First-principles data

Pt3S3Te2Se, sheet by PBE -> unit-cell parameter a 6.499 Å, mean nearest-neighbour distance 2.505 Å, height difference Δz between the highest and lowest atoms 2.662 Å, minimum first-shell distance around S 2.466 Å, longest S bond length in the first coordination shell 2.480 Å
NbReSTe₃ [P3m1, trigonal] by r2SCAN+rVV10 -> unit-cell parameter a 3.553 Å, c 13.34 Å, crystallographic density Dx 7.901 g/cm^3, mean nearest-neighbour distance 2.650 Å